First-principles data

Compound; System; Functional; Remark; Result
rutile TiO2 with 1 Be for Ti and 2 Sb for Ti in 8 formula units; lowest arrangement found, stress-free, space group P1, the ideal rutile cell's axes a ≤ b; PBEsol on r2SCAN+rVV10 geometries; "not checked against measurements; the rutile cell is partly reconstructed"; "mean Be Born charge Z* parallel to a 2.30 e; average Born effective charge of Be along the b axis 1.76 e; mean Z*cc(Be) 2.60 e; mean Sb Born charge Z* parallel to a 5.51 e; average Born effective charge of Sb along the b axis 5.91 e; mean Z*cc(Sb) 4.80 e"
the reaction Si3H8* → SiH3SiHSiH3* + H* on Si-terminated C54-TiSi2(111) precovered with 8.8 Si per nm²; 1.36 nm² cell; RPBE//rev-vdW-DF2; "the clean surface was searched harder than the layer; it binds differently on the clean surface; the clean surface's value is doubtful"; transition-state energy relative to that on the clean surface, both referenced to the gas phase 0.99 eV
SO2 on a Si(100)-(2×1) slab whose dimers each hold one OH and one H, with all OH on the same side of the row; coverage 0.85 per nm², reacted: 2 of its O on 1 Si, inserted into a surface bond, and in the surface 1 Si-Si bond opened; ωB97M-V//r2SCAN+rVV10; "not checked against measurements; other products may be lower"; adsorption energy of the reacted state relative to the gas-phase molecule (negative if exothermic) -2.06 eV
bare (0001) face of ruthenium; "reaction HfCp2Cl2 → C10H9Cl2Hf* + H* (by C-H scission; HfCp2Cl2 = dichlorobis(cyclopentadienyl)hafnium), A = 1.01 nm² per cell"; rev-vdW-DF2//r2SCAN+rVV10; "r2SCAN+rVV10 missed its lab check on barriers; a higher saddle may lie on the way; a lower path may exist; other bonds change too"; "ΔE‡ (from the adsorbed state) 0.06 eV; ETS relative to the separated reactants -1.61 eV; highest energy barrier from a minimum lying on the path itself 0.16 eV"